Computed values

According to DFT-r2SCAN, N-decorated O vacancy near the interface of amorphous HfO2 on amorphous SiO2 (d_int = 1.2 Å (in a-HfO2, from interface #1)) (remark: one site in one model; a metastable level in HSE06; a nearby site is lower; a lower state of another sort isn't counted; includes a wider rearrangement of the stack; an unsure charge correction; the same calculation in HSE06 missed its lab check) has a trap energy E_T − E_V for the +4/+3 transition, with respect to the a-HfO2 valence band of 0.73 eV. At the HISS level, O vacancy in the vicinity of the a-Al2O3/a-HfO2 interface (d_int = 0.1 Å (in a-Al2O3, from interface #1)) (remark: one site in one model; a metastable level in HSE06; a nearby site is lower; a lower state of another sort isn't counted; the same calculation in HSE06 missed its lab check) shows a trap energy E_T − E_V for the +1/0 transition, with respect to the a-HfO2 valence band of 4.62 eV.